Computed values

chalcopyrite-type ZnSnSb2, Sn-site Cd (CdSn), substitution level 1/8
functional: HSE06 hybrid DFT
remark: doubtful: it includes the strain energy of another functional's geometry
substitution energy: 0.89 eV